DFT results

crystal  space group  method  density of states within about 0.2 eV of the Fermi energy [states/eV per atom]
Al$_2$ZnAu$_2$La  P$\bar{3}$m1  HSE06 hybrid DFT  0.414